Simulation summary

We ran r2SCAN on a Zn atom (bonded to 4 O; 3.84 Å from the defect) (the lower in shift of 2 such) at an O vacancy holding one H (charge -1; as H on metal; the missing O was bonded to 1 Ga and 2 Zn; nearest metals Ga at 1.5 Å, Zn at 1.5 Å, Zn at 1.9 Å, Zn at 3.1 Å and Zn at 3.2 Å) in amorphous Ga-Zn oxide (Ga:Zn = 1:5) (remark: not checked against measurements; a learned potential made the glass; it may ionize in a larger cell; metals trap two of the electrons, and in HSE06 such forms are almost never as stable as charge +1; without the cell's charged background, about 0.2 eV higher per unit of positive charge; with the core hole its sign may differ) and found that its Zn 1s binding energy shift in the initial-state approximation, relative to the Zn mean in the pristine film is -0.34 eV and its ΔEB(Zn 1s, initial state) with respect to the same site in the defect-free cell is -0.04 eV.

When a Zn atom (bonded to 3 O; to 4 O without the defect; 1.94 Å from the defect) at an O vacancy (charge 0; the missing O was bonded to 1 In and 3 Zn; nearest metals In at 1.4 Å, Zn at 1.9 Å, Zn at 2.0 Å, Zn at 2.2 Å and Zn at 3.2 Å) in amorphous In-Ga-Zn oxide (In:Ga:Zn = 2:1:3) is calculated with r2SCAN (remark: not checked against measurements; a learned potential made the glass; with the core hole its sign may differ), the Zn 1s binding energy shift in the initial-state approximation, relative to the Zn mean in the pristine film is 0.37 eV and the ΔEB(Zn 1s, initial state) with respect to the same site in the defect-free cell is 0.79 eV.